At the DD-r2SCANH with spin-orbit coupling level, Pb4MgSeS4 (No. 87) shows an excess of the least direct gap over the band gap by DD-r2SCANH of 0.11 eV.
According to DD-r2SCANH with spin-orbit coupling, Y2Ni2O7 (No. 227) has an excess of the least direct gap over the band gap by DD-r2SCANH of 0.06 eV.
According to DD-r2SCANH with spin-orbit coupling, Al2Ge2O7 (No. 15) has an excess of the least direct gap over the band gap by DD-r2SCANH of 0.00 eV.
According to DD-r2SCANH, zinc-blende boron nitride has an excess of the least direct gap over the band gap by DD-r2SCANH of 4.90 eV.
At the DD-r2SCANH with spin-orbit coupling level, Zr(CN2)2 (No. 60) shows an excess of the least direct gap over the band gap by DD-r2SCANH of 0.09 eV.
At the DD-r2SCANH with spin-orbit coupling level, InSnTaO6 (No. 150) shows an excess of the least direct gap over the band gap by DD-r2SCANH of 0.04 eV.
At the DD-r2SCANH with spin-orbit coupling level, Li2CaNb4O8 (No. 10) shows an excess of the least direct gap over the band gap by DD-r2SCANH of 0.00 eV.
According to DD-r2SCANH with spin-orbit coupling, TlInF6 (No. 1) has an excess of the least direct gap over the band gap by DD-r2SCANH of 0.00 eV.